Calculated properties

With LDA, we obtain for ordered Hf0.5Zr0.25Ti0.25N [C2/m] (+4.5% shear strain between [001] and [010]) an electronic density of states near the Fermi level (within about 0.2 eV) of 0.359 states/eV per atom. Calculations on ordered CoIrGe0.5Si1.5 [Pm] with PBE yield an electronic density of states near the Fermi level (within about 0.2 eV) of 0.354 states/eV per atom. With PBEsol+D3(BJ), we obtain for LiAg2Ga [Fm-3m] an electronic density of states near the Fermi level (within about 0.2 eV) of 0.281 states/eV per atom and an average electron speed at the Fermi level of 11.81 10⁵ m/s. With PBE+D3(BJ), we obtain for ReSTe [R3m] (+2% biaxial strain in the (0001) plane, other dimensions held) an electronic density of states near the Fermi level (within about 0.2 eV) of 0.789 states/eV per atom, an average electron speed at the Fermi level of 2.990 10⁵ m/s, an energy relative to the unstrained structure of 7.582 meV atom⁻¹ and a mean biaxial stress (tension positive) of 2.946 GPa. With r²SCAN, we obtain for CuSnO2 [P4/nmm] an electronic density of states near the Fermi level (within about 0.2 eV) of 0.356 states/eV per atom. Calculations on PbSiBi2 [R3m] (on the lattice of PbGeBi2) with PBE+D3(BJ) (remark: doubtful: it relaxed to a cell whose proportions differ from the given one's by over 8%) yield an electronic density of states near the Fermi level (within about 0.2 eV) of 0.583 states/eV per atom and an average electron speed at the Fermi level of 7.404 10⁵ m/s. Calculations on NiSb [F-43m] with r²SCAN yield an electronic density of states near the Fermi level (within about 0.2 eV) of 0.792 states/eV per atom, an average electron speed at the Fermi level of 7.206 10⁵ m/s and a total energy with respect to the P63/mmc structure of 471.9 meV atom⁻¹. With WC, we obtain for Ti3NbN4 [P4/mmm] an electronic density of states near the Fermi level (within about 0.2 eV) of 0.426 states/eV per atom. Calculations on Ca2NiVO6 [P4/mmm] with PBE (remark: doubtful) yield an electronic density of states near the Fermi level (within about 0.2 eV) of 0.145 states/eV per atom. Calculations on Cd7Pb [P4/mmm] with PBE (remark: doubtful) yield an electronic density of states near the Fermi level (within about 0.2 eV) of 0.403 states/eV per atom. With r²SCAN, we obtain for RuSi2 [Fm-3m] (on the lattice of CoSi2) an electronic density of states near the Fermi level (within about 0.2 eV) of 0.556 states/eV per atom. With PBE, we obtain for Ni4AuCuSn2 [Amm2] an electronic density of states near the Fermi level (within about 0.2 eV) of 0.582 states/eV per atom.